Computed values

Task: estimate the RPBE on r2SCAN geometries result for lanthanum diffusing by the vacancy mechanism in cubic gold [Fm-3m, No. 225] (Au-site substitutional–vacancy pair, vacancy also on the Au site) (remark: not checked against measurements).
Answer: migration barrier (in all three dimensions) 0.31 eV, top of the highest hop in which the guest moves (above the lowest guest-vacancy pair) 0.17 eV and solute-vacancy binding energy (positive if they attract) 0.29 eV

Q: What does transition-state theory on rev-vdW-DF2//r2SCAN+rVV10 give for the reaction As(CH3)3(g) → As(CH3)2* + CH3* (dissociative adsorption; As(CH3)2 goes to the P atom and CH3 to the In atom) at the two atoms of one dimer (bare In and bare P) on clean InP(001)-2×4 with heterodimers (2.77 nm² surface cell) (remark: r2SCAN+rVV10 missed its lab check on barriers)?
A: The log10 of the rate of crossing the barrier in s⁻¹ (from the gas at 1 Torr, per free site, 400 °C) is -6.3, the log10 of the rate of crossing the barrier in s⁻¹ (from the gas at 1 Torr, per free site, 550 °C) is -4.7, the log10 of the rate of crossing the barrier in s⁻¹ (from the gas at 1 Torr, per free site, 700 °C) is -3.6, the log10 of the rate constant of crossing the barrier in s⁻¹ (from the adsorbed state, 400 °C) is -0.5, the log10 of the rate constant of crossing the barrier in s⁻¹ (from the adsorbed state, 550 °C) is 2.0 and the log10 of the rate constant of crossing the barrier in s⁻¹ (from the adsorbed state, 700 °C) is 3.7.

Q: What does ωB97X-D3(BJ) give for the gas-phase abstraction SiH(N(CH3)2)3 + Br → Si(N(CH3)2)3 + HBr?
A: The reaction entropy at 298 K and 1 bar is 43.9 J/(mol K) and the zero-point contribution to the reaction enthalpy is -9.4 kJ/mol.

Task: estimate the RPBE result for a single Co adatom on Al(111) with Ti in a quarter of its top layer (remark: the same calculation in r2SCAN+rVV10 missed its lab check on metal adatoms; the adatom is metastable, as it's lower once it enters or rearranges the surface; functionals disagree on its spin; the added element's arrangement is assumed).
Answer: adsorption energy from the free atom (negative if bound) -3.106 eV

Q: What does PBEsol on HSE06 geometries give for B on Al's site next to Li on Al's site in wurtzite AlN [P63mc] (charge 0, spin 1, about C1 symmetry, nucleus: Al with 4 N at 1.87 to 1.91 Å, 4.73 Å from the atom with the most spin) (remark: the isotropic part lacks core polarization)?
A: The isotropic ²⁷Al hyperfine coupling a is -9.15 MHz and the axial ²⁷Al hyperfine coupling b (A∥ = a + 2b) is 0.41 MHz.

Q: What does LAK on r2SCAN geometries give for an O atom (bonded to 3 Ga; 3.42 Å from the defect) at an O vacancy (charge +2; the missing O was bonded to 3 Ga; nearest metals Ga at 2.0 Å, Ga at 2.2 Å, Ga at 2.2 Å, Ga at 3.1 Å and Ga at 3.6 Å) in amorphous gallium zinc oxide with an atomic Ga:Zn ratio of 5:1 (remark: such values missed their lab check; a learned potential made the glass)?
A: The quadrupole coupling C_Q of ¹⁷O is 4.47 MHz.

Task: estimate the B3LYP-D4/C-PCM result for the Si-N cleavage reaction in silicon nitride wet etching by aqueous H2F3⁻ (model cluster Si(NHSiH3)F2-NHSiH3) (3 additional explicit H₂O, etchant at 1 mol L⁻¹, associative reaction path) (remark: this method missed its lab check; rough, as its top isn't a saddle; ωB97M-V's Si-N barriers are far below those from measured etch rates).
Answer: Gibbs energy rise at 25 °C (between the two points that set ωB97M-V's barrier) 53.5 kJ/mol

Q: What does ωB97M-V/SMD//B3LYP-D4 with no outer waters give for the aqueous conversion of [Cd(SO4)2(H2O)4]²⁻ (octahedral, singlet, ligand bound by 2 sulfuryl O) to [Cd(SO4)2(H2O)3]²⁻ (octahedral, singlet, ligand bound by 3 sulfuryl O) (balanced by liquid water; ligand, in any protonation state: sulfate) (remark: not checked against measurements)?
A: The standard Gibbs energy change at 25 °C is 6.1 kJ/mol.

Task: estimate the LC-ωPBE-D3(BJ)/SMD//B3LYP-D4 with no outer waters result for the reduction half-reaction [TiOCl(H2O)4]⁺ + H⁺ + e⁻ ⇌ [TiCl(OH)(H2O)4]⁺ in aqueous solution (remark: the same calculation in ωB97M-V/SMD missed its lab check; the method's mean absolute error on like measurements is 0.44 V).
Answer: standard reduction potential vs SHE 0.36 V

Task: estimate the RPBE + transition-state theory with r2SCAN vibrations result for rhombohedral calcium disilicide [R-3m, No. 166] (0.2 atomic percent excess calcium) (remark: the same calculation in r2SCAN missed its lab check on diffusion in compounds; a lower path may exist).
Answer: log10 of the net-transport (not tracer) diffusivity of Ca in cm²/s at 300 °C (in the basal plane) -24.0 and log10 of the net-transport (not tracer) diffusivity of Ca in cm²/s at 400 °C (in the basal plane) -19.9

Q: What does r2SCAN+rVV10 give for a C atom (in a molecule with no bond to the surface; bonded to N and 2 C; C-N 1.37 Å, C-C 1.40 to 1.41 Å) of intact adsorbed benzotriazole on (101) face of alpha-cristobalite SiO2 with 2.4 O-bound trimethylsilyl groups and 2.4 OH groups per square nanometre (surface coverage 0.61 nm⁻²) (remark: one of several forms of this termination)?
A: The height above the adsorbate-free surface's top heavy atom is 0.7 Å.

Task: estimate the optB86b-vdW on r2SCAN geometries result for osmium diffusing by the vacancy mechanism in tetragonal Al3Ru2 [I4/mmm, No. 139] (Al-site substitutional–vacancy pair, vacancy also on the Al site) (remark: the same calculation in r2SCAN missed its lab check; an upper bound).
Answer: activation energy of diffusion at a fixed vacancy concentration 0.35 eV

Task: estimate the HSE06 on r2SCAN geometries result for the 12 In atoms in amorphous indium zinc oxide with an atomic In:Zn ratio of 1:5 (non-defective cell, melt-quench realization 6) (remark: such values missed their lab check, which had only other elements; a learned potential made the glass).
Answer: mean size of the quadrupole coupling C_Q of ¹¹⁵In (over all) 205 MHz, mean size of the quadrupole coupling C_Q of ¹¹⁵In (over the 5 bonded to 5 O) 196 MHz and mean size of the quadrupole coupling C_Q of ¹¹⁵In (over the 6 bonded to 6 O) 203 MHz

Task: estimate the r2SCAN molecular dynamics result for a primary knock-on antimony atom in cubic gallium(III) antimonide [F-43m, No. 216] (single 11.9 eV recoil event, 4 Ga nearest neighbours, 144-atom supercell at 0 K, initial velocity ~3° from [111] and 68° from the vector to one of those neighbours, aimed to miss the Ga atom 4.5 Å ahead by 2.3 Å).
Answer: kinetic energy of the struck atom (at 78.29 fs) 3.23 eV, kinetic energy of the struck atom (at 115.92 fs) 1.15 eV, kinetic energy of the struck atom (at 175.92 fs) 0.57 eV, kinetic energy of the struck atom (at 258.42 fs) 0.20 eV, kinetic energy of the struck atom (at 385.92 fs) 0.33 eV and kinetic energy of the struck atom (at 573.42 fs) 0.08 eV

Task: estimate the HSE06 on r2SCAN geometries result for an In atom (bonded to 5 O at 2.05 to 2.18 Å) in a-InGaZnO (In:Ga:Zn = 3:2:1) (non-defective cell, melt-quench realization 6) (remark: such values missed their lab check, which had only other elements; a learned potential made the glass).
Answer: quadrupole coupling C_Q of ¹¹⁵In 153 MHz

Task: estimate the r2SCAN result for a freestanding 0.68 nm (11-20) film of hexagonal elemental ruthenium [P63/mmc, No. 194] (slab of 5 atomic layers, ordered Cl adlayer (5 atoms/nm²) on the top surface) (remark: this method missed its lab check on elements' work functions; magnetic here, unlike the bulk, perhaps spuriously).
Answer: work function (mean of the top and bottom faces) 4.90 eV

Q: What does HSE06 give for the B_Mg-Ti_Mg complex in periclase (magnesium monoxide) (global-minimum configuration found for each charge state) (remark: the supercell may bias an open shell's anisotropy; not checked against measurements)?
A: The lowest principal value of the elastic dipole (positive if it expands the crystal) (charge +2, Fermi level at the valence band top) is 3.0 eV, the middle principal value of the elastic dipole (positive if it expands the crystal) (charge +2, Fermi level at the valence band top) is 4.4 eV and the highest principal value of the elastic dipole (positive if it expands the crystal) (charge +2, Fermi level at the valence band top) is 10.2 eV.

Q: What does PBE0-D3(BJ)//ωB97X-D3(BJ) give for the gas-phase abstraction Sc(Me-amd)Cp2 + H → Sc(CH3NC(CH3)NCH2)Cp2 + H2 (Me-amd: N,N'-dimethylacetamidinate) (remark: the same calculation in ωB97M-V missed its lab check on activation energies)?
A: The activation enthalpy at 298 K (from separated reactants, doublet path) is -7.8 kJ/mol.

Task: estimate the ωB97X-D3(BJ) result for the post-reactive complex for WH2F4 + BH3 → WH3F3 + BH2F (ligand exchange, gas phase) (2S+1 = 1).
Answer: B-F distance (bond that the reaction forms) 1.53 Å and B-F Mayer bond order (bond that the reaction forms) 0.66

Task: estimate the rev-vdW-DF2 on r2SCAN+rVV10 geometries result for the reaction Zr-O + H2 → Zr-H + H-O of one molecule with one Zr-O bond in non-crystalline Zr2Al2O7 (single representative site, r(Zr–O) = 2.21 Å, 7 O on the attacked Zr, 2 Al + 1 Zr on the leaving O, angles to the bond 97°/139°) (remark: not checked against measurements; a learned potential made the glass; the search is unsure in glasses with a metal).
Answer: energy of the molecule beside the bond before it reacts (relative to the free gas and the empty glass) 1.14 eV

Q: What does r2SCAN give for an O atom (bonded to 1 In and 3 Ga; 2.94 Å from the defect) at an O vacancy holding two H (charge +2; as one H on metal and a hydroxyl; the missing O was bonded to 3 Ga; nearest metals Ga at 1.9 Å, Ga at 2.2 Å, Ga at 2.3 Å, In at 3.5 Å and Ga at 3.7 Å) in amorphous indium gallium oxide with an atomic In:Ga ratio of 1:5 (remark: such values missed their lab check; a learned potential made the glass)?
A: The quadrupole coupling C_Q of ¹⁷O is 2.65 MHz and the field-gradient asymmetry η is 0.83.

Q: What does PBE0-D3(BJ) on r2SCAN+rVV10 geometries give for the reaction Si-OH + H2S → Si-SH + H2O of one molecule with one Si-OH bond in OH-containing amorphous SiO2 (OH/Si molar ratio 1/6, cell composition Si36O75H6) (at a representative 1.61 Å Si–O bond, with the attacked Si coordinated by 4 O, and the leaving O by 1 H and 1 Si at 117° to that bond) (remark: barely checked against measurements; the glass is a bond-switching model; probably about 0.2 eV too low, to judge by coupled cluster on molecules; the highest of 2 saddles; a higher saddle may lie on the way)?
A: The transition-state energy (relative to the free gas and the empty glass) is 1.55 eV and the activation barrier (from the molecule's lowest state beside the bond) is 1.82 eV.

Task: estimate the r2SCAN+rVV10 result for originally adsorbate-free amorphous Al2O3 following an uptake of 9.9 HBr per nm² (surface unit cell of 1.11 nm²) (remark: a rebuilt layer, which a real surface needn't reach; one patch of a glass that a learned potential made).
Answer: shift of the vacuum level from the unmodified surface (against the potential deep in the slab) 1.74 eV

Q: What does transition-state theory with Eckart tunneling on r2SCAN-D4//ωB97X-D3(BJ) give for the gas-phase oxygen transfer Ir(EtCp)(CO) + N2O → IrO(EtCp)(CO) + N2 (remark: the same calculation in ωB97M-V missed its lab check on rates; needs a change of spin, so may be far slower; another path, which needs no crossing of spins, may set the rate; overstated, as the saddle lies below the reactants; strong spin-orbit coupling is left out; a far lower saddle may exist)?
A: The log10 of the rate constant in cm³ molecule⁻¹ s⁻¹ (100 °C, singlet path, high-pressure limit) is -10.7, the log10 of the rate constant in cm³ molecule⁻¹ s⁻¹ (200 °C, singlet path, high-pressure limit) is -11.6, the log10 of the rate constant in cm³ molecule⁻¹ s⁻¹ (300 °C, singlet path, high-pressure limit) is -12.2 and the log10 of the rate constant in cm³ molecule⁻¹ s⁻¹ (400 °C, singlet path, high-pressure limit) is -12.6.

Q: What does r2SCAN+rVV10//rev-vdW-DF2 give for the deposition of TiSi2(s) from TiI4(g) and 4 SiH2Cl2(g), releasing 2 SiI2(g) and 8 HCl(g) (remark: this method missed its lab check, putting depositions too far uphill)?
A: The electronic reaction energy is 9.75 eV, the reaction free energy with each gas at 1 bar (200 °C) is 6.42 eV, the reaction free energy with each gas at 1 bar (300 °C) is 5.77 eV and the reaction free energy with each gas at 1 bar (400 °C) is 5.12 eV.

Task: estimate the PBEsol ΔSCF on r2SCAN+rVV10 geometries result for a C atom (in a molecule with no bond to the surface; bonded to H, C and N; C-C 1.37 Å, C-N 1.38 Å) of intact adsorbed imidazole on Si(100)(2×1) with 0.5 ML OH and 0.5 ML H paired on each dimer, with OH confined to one side of the row (surface coverage 0.85 nm⁻²) (remark: not checked against measurements; the surface is metastable, as it has a lower form).
Answer: core-level C 1s binding-energy shift (relative to C bonded to H, C and N in gaseous imidazole, 1.37 and 1.37 Å from its heavy neighbours) -0.20 eV

Q: What does PBE0-D3(BJ)/SMD//B3LYP-D4 give for NH3-assisted hydrolysis of the Si–N bond in the silicon nitride cluster model Si(NHSiH3)(NH2)2-NH2 in aqueous solution (3 additional explicit H₂O, etchant at 1 mol L⁻¹, associative reaction path) (remark: this method missed its lab check; ωB97M-V's Si-N barriers are far below those from measured etch rates)?
A: The Gibbs energy barrier at 25 °C (largest rise from the reactants or any minimum reached first) is 57.8 kJ/mol and the log10 of the Eyring rate per bond in s⁻¹ (25 °C, 1 mol/L of etchant) is 2.7.

Task: estimate the binary-encounter-Bethe (BEB) theory on Hartree-Fock orbitals with an ωB97M-V threshold result for gaseous InMe(PH3) (name: methyl(phosphine)indium) (remark: this method missed its lab check).
Answer: peak total electron-impact ionization cross section 12.8 Å²

Task: estimate the rev-vdW-DF2 result for the reaction NiCp2* → Ni(cyclo[CCHCHCHCH])(Cp)* + H* on Ni/Si-terminated NiSi(111) precovered with 7.8 Ni per nm² (1.54 nm² cell) (remark: this method missed its lab check on clean surfaces' barriers; the barrier may be far too high, as the path may not begin at the reactant's lowest pose; it binds differently on the clean surface).
Answer: energy of the transition state less that on the clean surface, both relative to the gas -1.08 eV

Task: estimate the RPBE//r2SCAN+rVV10 result for the reaction O-Sn(OMe)3* + H2O → O-Sn(OH)(OMe)2* + MeOH (co-reactant's ligand exchange; following O-H* + Sn(OMe)4 → O-Sn(OMe)3* + MeOH; the grafted Sn is bonded to two O and one OH of the surface) on hydroxylated β-Ga2O3(010), with 5.8 terminal OH and 5.8 bridging OH per nm² (1.37 nm² cell) (remark: not checked against measurements).
Answer: adsorption energy before reaction (negative if bound) -0.25 eV, reaction energy (from the separated reactants to the separated products) -0.23 eV, reaction energy (from the separated reactants to the adsorbed products, before desorption) -0.27 eV and desorption energy of the gaseous product 0.04 eV

Q: What does rev-vdW-DF2 give for the reaction H2O2* → OOH* + H* on Rh(111) precovered with 6.0 Cl per nm² (1.01 nm² cell) (remark: this method missed its lab check on clean surfaces' barriers; an adsorbed state may be short-lived)?
A: The activation barrier from the adsorbed reactant is 0.71 eV and the reverse activation barrier from the separately adsorbed products is 0.35 eV.

Q: What does r2SCAN-D4//ωB97X-D3(BJ) give for the unimolecular gas-phase decomposition of Cr(CO)5(OH2) to Cr(CO)4(OH2) + CO (remark: not checked against measurements)?
A: The bond dissociation energy at 0 K is 1.59 eV.